crystal  system  method  effective coordination number of H  average bond length of H [angstrom]
antipolar orthorhombic (Pbca) ZrO2 with Sc on 3.12% of the cation sites and H on 1.56% of the anion sites  stress-free, one quasi-random Zr31ScO63H cell  r2SCAN+rVV10  3.0  2.196